[HSE06 at r2SCAN's lattice] alpha-Al2O3 in R-3c, C on Al's site next to C on O's site, charge 0, C1 symmetry: bond length r(C–C) in the defect center = 1.347 Å
[r2SCAN+rVV10] a single Pd adatom on monolayer h-BN: closest N separation at the energetically most favourable adsorption site = 2.12 Å, vertical adatom height in the most favourable adsorption site, referenced to the clean surface's outermost atom = 2.16 Å, Bader charge q in the most favorable site = 0.05 e, absolute value of the Hirshfeld-projected spin moment on the adatom, most stable site = 0.00 μB
[LAK on r2SCAN geometries] amorphous In-Ga-Zn oxide (In:Ga:Zn = 3:1:1), O atom (bonded to 1 In and 2 Ga; 3.42 Å from the defect) at an O vacancy holding one H (charge +1; as H on metal; the missing O was bonded to 3 In and 1 Zn; nearest metals In at 2.1 Å, In at 2.2 Å, Zn at 2.2 Å, In at 2.4 Å and Ga at 2.9 Å) (remark: such values missed their lab check; a learned potential made the glass): ¹⁷O quadrupolar coupling constant C_Q = 4.80 MHz
[PBEsol on HSE06 geometries] cubic diamond (C), substitutional rhenium atom, charge +1, spin 1, about Td symmetry, nucleus: C with 4 C at 1.52 to 1.55 Å, 3.93 Å from the atom with the most spin, mean of 12 alike: isotropic HFCC for ¹³C = 1.72 MHz, dipolar ¹³C hyperfine coupling constant T (A∥ = a_iso + 2T) = 0.55 MHz, Voronoi spin population of the atom = 0.005 electrons
[PBEsol ΔSCF on r2SCAN+rVV10 geometries] (-111)-oriented monoclinic HfO2 with a hydroxylated surface holding 2.3 terminal OH, 2.3 bridged OH and 2.3 H2O per square nanometre, C atom (bonded to O and Mo; one of 6 alike) of intact adsorbed Mo(CO)6, 0.76 nm⁻² coverage (remark: not checked against measurements; less sure, as electrons probably drifted into a level that the hole pulls down): core-electron binding-energy shift of C 1s relative to C bonded to O and Mo in molybdenum hexacarbonyl vapour = -0.53 eV
[PBEsol on r2SCAN geometries] ZrC in Fm-3m, nickel diffusing by the vacancy mechanism, occupying the Zr lattice site, associated with a missing Zr atom (remark: not checked against measurements; a lower path may be missing; activation energies built on it missed their lab check): activation energy for migration in three dimensions = 4.67 eV, highest saddle-point energy for solute jumps, relative to the most stable solute–vacancy pair = 3.77 eV
[DD-RSH-CAM] alpha-quartz GeO2 in P3121, silver dopant on a germanium site (remark: not converged with the cell's size; less sure for a partly filled d or f shell; the host's gap may be too wide): transition level ε(3+/2+) measured from the VBM = 3.02 eV, transition level ε(3+/2+) measured down from the CBM = 5.35 eV
[PBE0-D3(BJ)//ωB97X-D3(BJ)] gaseous ZnBr2, name: zinc dibromide (remark: not checked against measurements; this method's vertical and adiabatic electronic energies are in an impossible order, so at least one is poor): AIE = 10.53 eV
[HSE] zinc blende Si0.5Ge0.5, niobium dopant on a silicon site, an ordered alloy, charge -1, spin 1, about Td symmetry, nucleus: Nb with 4 Ge at 2.53 Å, part of the defect and with the most spin: Voronoi spin population of the atom = 1.610 electrons, net s-electron spin within the atom's projector augmented-wave sphere = 0.016 electrons, p-orbital spin population in the atom's PAW sphere = 0.005 electrons, d-orbital spin population in the atom's PAW sphere = 1.267 electrons
[HSE] baddeleyite (ZrO2), indium dopant on a zirconium site, charge +1, spin 1, about C1 symmetry, nucleus: O with 3 Zr at 2.04 to 2.22 Å, 2.84 Å from the atom with the most spin (remark: a lower, rearranged state exists): p-orbital spin population in the atom's PAW sphere = 0.030 electrons
[GGA-PBEsol] α-cristobalite SiO2(101) with 4.9 single silanols per nm², band of the O-H stretch of weakly hydrogen-bonded OH bonded to Si and Y (one mode per cell) at the reacting site after the step Y-O-H* + HfCl4 → Y-O-HfCl3* + HCl (earlier: YCp3 binds at O-H and loses Cp as CpH, then H2O replaces the grafted group's Cp with OH, releasing CpH (twice)), 1.6 nm² cell (remark: not checked against measurements; another conformer than in r2SCAN+rVV10; one OH had gained or lost an atom beforehand, which the equation doesn't show; the product may have lower forms; rough, from few k-points): infrared intensity per cell, sum of the two in-plane polarizations = 250 km/mol
[r2SCAN on r2SCAN+rVV10 geometries] OH-terminated bixbyite In2O3(111) with a bridging OH density of 3.4 nm⁻², surface In atom (bonded to 5 O; 1.5 Å below the adsorbate-free surface's top heavy atom) beside the adsorbed product of the step O-InMe2* + H2O → O-InMe(OH)* + CH4 (earlier: InMe3 binds at O-H and loses Me as CH4), 0.56 nm⁻² coverage (remark: the product may have lower forms): ground-state partial charge on In from Bader analysis = 1.88 e, Bader charge on core-ionised In, counting the hole's positive charge = 2.28 e
[GGA-PBEsol] diffusion of nitrogen along the Σ5 (310)[001] symmetrical tilt grain boundary in body-centered cubic tungsten (remark: the same calculation in r2SCAN missed its lab check): energy penalty for substitutional occupancy by N relative to its most stable state there = 1.92 eV, relative energy of interstitial N, referenced to the most stable N state there = 0.00 eV
[r2SCAN on HSE06 geometries] hexagonal La2O3, pair made of a germanium dopant on a lanthanum site and a lanthanum vacancy defect, charge -1, spin 1/2, about C1 symmetry, nucleus: La with 7 O at 2.35 to 2.69 Å, 2.69 Å from the atom with the most spin (remark: this charge is never the stable one; the isotropic part lacks core polarization): isotropic part of the ¹³⁹La hyperfine tensor = -13.4 MHz, axial component T of the ¹³⁹La A-tensor (A∥ = a_iso + 2T) = -1.40 MHz
[r²SCAN] amorphous In-Ga-Zn oxide (In:Ga:Zn = 2:1:2), Ga atom (bonded to 4 O; 3.62 Å from the defect) at an O vacancy with one H 2.2 Å away (charge -1; as H on metal; the missing O was bonded to 2 In and 1 Zn; the metals nearest to the vacant site are Zn at 1.7 Å, In at 2.0 Å, In at 2.4 Å, Zn at 2.9 Å and Ga at 3.5 Å) (remark: not checked against measurements; a learned potential made the glass; metals trap two of the electrons, and in HSE06 such forms are almost never as stable as charge +1; without the cell's charged background, about 0.2 eV higher per unit of positive charge; with the core hole its sign may differ): initial-state Ga 1s core-level binding energy shift relative to the Ga average in the defect-free film = -0.10 eV, initial-state gallium 1s core-electron binding energy minus that of the same atom without the defect = -0.08 eV
[HSE] Ge-centred dangling bond with Si₂Ge back-bonds near the SiO2/Si0.5Ge0.5(001) interface with Si0.5Ge0.5 at its own relaxed lattice constant, 0.5 Å into the Si0.5Ge0.5 from interface 2, total charge +1, reaction: Ge-H + H in a bond of the channel → bare Ge + H2 (remark: one path at one site in one model; this method missed its lab check): reverse energy barrier = 0.70 eV
[HSE06 on r2SCAN geometries] non-crystalline In–Ga–Zn oxide with [In]:[Ga]:[Zn] = 1:1:4, Zn atom (bonded to 4 O; 3.07 Å from the defect) at interstitial H (charge +1; as a hydroxyl; nearest metals Zn at 2.3 Å, Ga at 2.4 Å, Zn at 2.5 Å, Ga at 2.6 Å and Zn at 3.1 Å) (remark: such values missed their lab check; a learned potential made the glass; includes a lasting rearrangement of the glass): nuclear quadrupole coupling constant C_Q of ⁶⁷Zn = -11.5 MHz
[HISS] Si on Hf's site near the interface of monoclinic HfO2(001) on amorphous SiO2, 1.3 Å into the monoclinic HfO2 from interface 1, at a site bonded to 7 O (remark: one site in one model; a metastable level in HSE06; the same calculation in HSE06 missed its lab check): defect level (+1/0) measured from the valence band edge of monoclinic HfO2 = 1.38 eV, defect level (0/-1) measured from the valence band edge of monoclinic HfO2 = 6.14 eV, defect level (-1/-2) measured from the valence band edge of monoclinic HfO2 = 5.58 eV
[r2SCAN ΔSCF on HSE06 geometries] Si3N4 on the polar faces of Al0.25Ga0.75N, Ga atom (bonded to 3 N at 1.85 to 1.99 Å; 1.9 Å from the defect's centre; 1.4 Å into the Al0.25Ga0.75N from the interface at the N face (000-1) of Al0.25Ga0.75N) at an N vacancy (charge +1; 0.8 Å into the Al0.25Ga0.75N from the interface at the N face (000-1) of Al0.25Ga0.75N) in a stack (remark: atoms' shifts narrowly missed their lab check; one small model of the interface): Ga 2p CLS vs. the mean BE in the defect-free Al0.25Ga0.75N interior = 0.48 eV
[optB86b-vdW on r2SCAN geometries] TaC in Fm-3m, Ir migration by the vacancy mechanism, on C's site, paired with a vacancy of C (remark: the same calculation in r2SCAN missed its lab check): diffusion activation energy at constant vacancy concentration = 2.90 eV
[rev-vdW-DF2] Ir in place of one Si atom 3.0 Å below the Si-terminated NiSi2(111) surface (remark: this method missed its lab check on pure metals): substitutional formation energy E_form (Ir supplied by solid iridium, Si removed to solid silicon) = 0.25 eV, segregation energy relative to the equivalent site 4.6 Å below the surface (negative if this site is favored) = 0.34 eV
[RPBE] diamond-cubic Ge in Fd-3m, pair made of a substitutional indium atom and a substitutional nitrogen atom, at the measured lattice, charge 0, C3v symmetry, local vibrational mode: the 2nd highest of 2: vibrational wavenumber in the harmonic approximation using a cell with 64 sites and a single k point = 412 cm-1
[DD-r2SCAN] anatase TiO2 in I41/amd, N on O's site, net spin 2 μB at charge +3 and 1 μB at charge +2, in a metastable form at charge +2 (remark: one charge is never the lowest (negative U)): transition level ε(3+/2+) measured from the VBM = 2.28 eV, transition level ε(3+/2+) measured down from the CBM = 1.69 eV
[r2SCAN + harmonic transition-state theory] excess sulfur atom in a-Ti37Al27C36, averaged over the simulated samples, no tunneling contribution (remark: not checked against measurements; a site's energy may be too low, if the glass itself settled; a cell of the glass isn't fully settled; the settled glass's own saddles weren't calculated, which makes the barrier unsure; a most stable site has a host atom moved to another place, and a lower one may have been missed; mostly host atoms move at a saddle, so the prefactor is poor; the glass itself settled at a site, which makes this unsure; for H in metallic glasses such barriers are mostly above the measured ones; a learned potential made the glass; may be off by several orders of magnitude): log₁₀ D (D in m²/s) at 25 °C = -44.3, log₁₀ D (D in m²/s) at 100 °C = -36.8, log₁₀ D (D in m²/s) at 400 °C = -23.3
[r²SCAN] amorphous indium gallium oxide with an atomic In:Ga ratio of 1:5, Ga atom (neighbours O at 1.81, 1.82, 1.82 and 1.90 Å; nearest metal Ga at 2.67 Å; 2.28 Å from the defect) at interstitial H (charge +1; as a hydroxyl; nearest metals Ga at 2.3 Å, In at 2.6 Å, Ga at 2.7 Å, In at 2.9 Å and In at 2.9 Å) (remark: not checked against measurements; a learned potential made the glass; without the cell's charged background, about 0.2 eV higher per unit of positive charge; with the core hole its sign may differ): initial-state Ga 1s core-level binding energy shift relative to the Ga average in the defect-free film = 0.28 eV, initial-state gallium 1s core-electron binding energy minus that of the same atom without the defect = 0.52 eV
[RPBE//rev-vdW-DF2] reaction CO* → C* + O* on Si-terminated HfSi(210) (axes b < c < a) (remark: not checked against measurements; the surface itself rearranges): reaction energy at infinite separation of the adsorbed species = -0.64 eV
[r²SCAN] CuZn in Pm-3m, in tension along [111], other stresses relaxed (remark: past the first instability in r2SCAN): ρv² of the slowest elastic wave at 5% elongation = -2.6 GPa, ρv² of the slowest elastic wave at 10% elongation = -4.8 GPa, ρv² of the slowest elastic wave at 15% elongation = -9.1 GPa
[HSE] ordered Hf0.5Zr0.5O2 in Pc, pair made of a lanthanum dopant on a zirconium site and an oxygen vacancy defect, O site, 1 Hf + 2 Zr neighbours at a mean 2.11 Å, net moment 1 μB at charge -2 and 0 μB at charge -3 (remark: one charge is never the lowest (negative U); such energies were too low in their lab check): E_abs for electron photoemission to the conduction band from q = -3 (vertical) = 1.25 eV
[TASK on r2SCAN+rVV10 geometries] a shorted capacitor of wurtzite Al0.67Sc0.33N (0001) between Ti-ended TiN(111) electrodes, 8 cation planes thick, ordered alloy with zigzag chains of the rarer cation, rock-salt TiN strained to fit the film, abrupt single-domain model, with Ru in place of the metal of the electrode's first plane at its top interface, polarized toward the top interface (remark: not checked against measurements; the electrode is strained by up to 5.6%): out-of-plane electric field E_film (negative if opposed to the polarization P) = 7.2 MV/cm
[PBE0-D3(BJ)/SMD//B3LYP-D4] breaking of the Ga-N bond in [Ga(OH)3-NH2]⁻ (a model cluster for GaN under alkaline conditions) by H3PO4 in aqueous solution, microsolvated by 3 extra waters, 1 mol/L etchant, metal binds the entering ligand first (remark: this method missed its lab check; the change with temperature is unreliable; the metal has fewer neighbors than in many solids, so may react far more easily than its film; the metal may hold too few waters; ωB97M-V's barriers on metals are below measured ones): log10 of the pseudo-first-order Eyring rate constant per bond in s⁻¹ at 80 °C and 1 mol/L etchant = 7.7, log10 of the pseudo-first-order Eyring rate constant per bond in s⁻¹ at 160 °C and 1 mol/L etchant = 8.8
[HSE06 ΔSCF on r2SCAN geometries] non-crystalline In–Ga–Zn oxide with [In]:[Ga]:[Zn] = 1:3:6, nearest metal to an H on metal at an O vacancy holding one H (charge -1; with two electrons trapped on metals) (remark: not checked against measurements; a learned potential made the glass; without the cell's charged background, about 0.2 eV higher per unit of positive charge; some sites may ionize in a larger cell; some sites include a lasting rearrangement of the glass; most sites are probably less stable than at charge +1): Zn 2p core-level shift (CLS) averaged over 16 Zn sites and referenced to the mean Zn binding energy in the defect-free film = 0.07 eV, minimum Zn 2p core-level binding-energy shift over 16 Zn sites (relative to the Zn mean in the defect-free film) = -0.36 eV, maximum ΔEB(Zn 2p) over 16 Zn-occupied sites, referenced to the mean for Zn in the defect-free film = 0.45 eV
[r2SCAN on r2SCAN+rVV10 geometries] Zr2Al2O7 in the amorphous state, reaction Al-O + H2 → Al-H + H-O of one molecule with one Al-O bond, at the bond with the lowest-energy activated complex found (remark: barely checked against measurements; a learned potential made the glass; probably about 0.2 eV too low, to judge by coupled cluster on molecules; the search is unsure in glasses with a metal): Ea (from the molecule's lowest state next to the bond) = 0.33 eV